Calculated properties

Calculations on orthorhombic LiTa2Se4 (lithium tantalum selenide) [Pmma] with r²SCAN (remark: with most of the surface rearranged) yield a mean surface energy of the equilibrium shape of 0.49 J/m², a share of the equilibrium shape on its main form of face of 44 %, a flatness of the equilibrium shape of 2.74, an elongation of the equilibrium shape of 1.11, a sphericity of the equilibrium shape of 0.77 and a formation energy of a 5 nm particle of -0.998 eV per atom.
With r²SCAN, we obtain for tetragonal WIr4Bi intermetallic [I4/mmm] a mean surface energy of the equilibrium shape of 0.47 J/m², a share of the equilibrium shape on its main form of face of 85 %, a flatness of the equilibrium shape of 11.85, an elongation of the equilibrium shape of 1 and a sphericity of the equilibrium shape of 0.41.
Calculations on trigonal sodium tetratitanate [P-3c1] with r2SCAN+rVV10 yield a mean surface energy of the equilibrium shape of 0.91 J/m², a share of the equilibrium shape on its main form of face of 40 %, a flatness of the equilibrium shape of 2, an elongation of the equilibrium shape of 1, a sphericity of the equilibrium shape of 0.85 and a formation energy of a 5 nm particle of -3.030 eV per atom.
With r2SCAN+rVV10, we obtain for rhombohedral Tl2Pb2Te3 (thallium lead telluride) [R-3m] a mean surface energy of the equilibrium shape of 0.32 J/m², a share of the equilibrium shape on its main form of face of 34 %, a flatness of the equilibrium shape of 1.4, an elongation of the equilibrium shape of 1, a sphericity of the equilibrium shape of 0.90 and a formation energy of a 5 nm particle of -0.325 eV per atom.
Calculations on orthorhombic dipotassium disilicate [Pccn] with r²SCAN yield a mean surface energy of the equilibrium shape of 0.57 J/m², a share of the equilibrium shape on its main form of face of 54 %, a flatness of the equilibrium shape of 1.07, an elongation of the equilibrium shape of 2.54, a sphericity of the equilibrium shape of 0.82 and a formation energy of a 5 nm particle of -2.616 eV per atom.
Calculations on tetragonal Th2O3Te [P4/nmm] with r2SCAN+rVV10 yield a mean surface energy of the equilibrium shape of 0.48 J/m², a share of the equilibrium shape on its main form of face of 75 %, a flatness of the equilibrium shape of 5.89, an elongation of the equilibrium shape of 1, a sphericity of the equilibrium shape of 0.58 and a formation energy of a 5 nm particle of -3.466 eV per atom.
Calculations on orthorhombic stannous telluride [Pnma] with r2SCAN+rVV10 yield a mean surface energy of the equilibrium shape of 0.33 J/m², a share of the equilibrium shape on its main form of face of 27 %, a flatness of the equilibrium shape of 1.25, an elongation of the equilibrium shape of 1.26, a sphericity of the equilibrium shape of 0.92 and a formation energy of a 5 nm particle of -0.183 eV per atom.
With r²SCAN, we obtain for cubic silicon(IV) oxide [Ia-3d] (remark: with most of the surface rearranged) a mean surface energy of the equilibrium shape of 0.72 J/m², a share of the equilibrium shape on its main form of face of 100 %, a flatness of the equilibrium shape of 1, an elongation of the equilibrium shape of 1, a sphericity of the equilibrium shape of 0.81 and a formation energy of a 5 nm particle of -2.885 eV per atom. Experimentally, SiO2 (amorphous) has a mean surface energy of 0.26 J/m² (296 K, total surface energy (enthalpy), heat of solution).
With r2SCAN+rVV10, we obtain for trigonal CsHf12In3Bi3 intermetallic [P-3m1] a mean surface energy of the equilibrium shape of 0.40 J/m², a share of the equilibrium shape on its main form of face of 82 %, a flatness of the equilibrium shape of 8.27, an elongation of the equilibrium shape of 1 and a sphericity of the equilibrium shape of 0.48.
With r²SCAN, we obtain for monoclinic CsBa2ReO6 (cesium barium rhenium oxide) [P21/c] a mean surface energy of the equilibrium shape of 0.48 J/m², a share of the equilibrium shape on its main form of face of 40 %, a flatness of the equilibrium shape of 1.01, an elongation of the equilibrium shape of 1.11, a sphericity of the equilibrium shape of 0.91 and a formation energy of a 5 nm particle of -2.356 eV per atom.
With r2SCAN+rVV10, we obtain for cubic WCu6SiSe8 [F-43m] a mean surface energy of the equilibrium shape of 0.46 J/m², a flatness of the equilibrium shape of 1, an elongation of the equilibrium shape of 1, a sphericity of the equilibrium shape of 0.90 and a formation energy of a 5 nm particle of -0.274 eV per atom.
With r²SCAN, we obtain for orthorhombic TiLa2O5 a mean surface energy of the equilibrium shape of 0.81 J/m², a share of the equilibrium shape on its main form of face of 59 %, a flatness of the equilibrium shape of 1.25, an elongation of the equilibrium shape of 1.3, a sphericity of the equilibrium shape of 0.87 and a formation energy of a 5 nm particle of -3.571 eV per atom.
With r2SCAN+rVV10, we obtain for trigonal Rb2Ni9In2Sn5 intermetallic [P-3m1] a mean surface energy of the equilibrium shape of 0.38 J/m², a share of the equilibrium shape on its main form of face of 74 %, a flatness of the equilibrium shape of 5.31, an elongation of the equilibrium shape of 1, a sphericity of the equilibrium shape of 0.60 and a formation energy of a 5 nm particle of -0.078 eV per atom.
Calculations on cubic Ac2GaAlO6 (actinium gallium aluminum oxide) [Fm-3m] with GGA-PBEsol yield a mean surface energy of the equilibrium shape of 1.40 J/m², a flatness of the equilibrium shape of 1, an elongation of the equilibrium shape of 1, a sphericity of the equilibrium shape of 0.97 and a formation energy of a 5 nm particle of -2.947 eV per atom.
With r²SCAN, we obtain for triclinic dilithium tungstate [P-1] a mean surface energy of the equilibrium shape of 0.35 J/m², a share of the equilibrium shape on its main form of face of 33 %, a flatness of the equilibrium shape of 1.4, an elongation of the equilibrium shape of 1.44, a sphericity of the equilibrium shape of 0.85 and a formation energy of a 5 nm particle of -2.359 eV per atom.
With r2SCAN+D4, we obtain for monoclinic germanium ditelluride [P21/c] a mean surface energy of the equilibrium shape of 0.22 J/m², a share of the equilibrium shape on its main form of face of 46 %, a flatness of the equilibrium shape of 2, an elongation of the equilibrium shape of 1.32, a sphericity of the equilibrium shape of 0.81 and a formation energy of a 5 nm particle of 0.044 eV per atom.